r2SCAN+rVV10 predicts that Si(111):H with one H on every top-layer Si atom, after uptake of 2.6 HCl per nm² (1.15 nm² slab cell) (remark: a rebuilt layer, which a real surface needn't reach; from a provisional projection) has a mean ICOHP per Cl-Si bond, added Cl with 1 Si neighbors of -7.26 eV and a mean chlorine–silicon bond order (ICOBI) for added chlorine bound to 1 Si of 0.89. r2SCAN+rVV10 predicts that α-cristobalite SiO2(101) with 4.9 single silanols per nm², after replacing 4.9 OH per nm² by Cl (1.63 nm² cell) (remark: from a provisional projection) has a mean ICOHP per Cl-Si bond, added Cl with 1 Si neighbors of -8.34 eV and a mean chlorine–silicon bond order (ICOBI) for added chlorine bound to 1 Si of 0.92. r2SCAN+rVV10 gives Si0.5Ge0.5(100)-(2×1) with one H on each dimer atom, after exchanging 1.6 H per nm² for Cl (1.23 nm² slab cell) (remark: from a provisional projection; one random arrangement of the alloy) a mean ICOHP per Cl-Si bond, added Cl with 1 Si neighbors of -6.98 eV and a mean chlorine–silicon bond order (ICOBI) for added chlorine bound to 1 Si of 0.88.